Calculated properties

## alpha-AlF3, Re_Al
HSE results
remark: this charge state isn't settled
nearest-neighbour distance dNN of Re (neighbour: F), charge +3: 1.80 Å
magnitude of the Re displacement from its lattice site for defect charge +3: 0.00 Å
nearest-neighbour distance dNN of Re (neighbour: F), charge +2: 1.87 Å
magnitude of the Re displacement from its lattice site for defect charge +2: 0.01 Å
nearest-neighbour distance dNN of Re (neighbour: F), charge +1: 1.93 Å
magnitude of the Re displacement from its lattice site for defect charge +1: 0.00 Å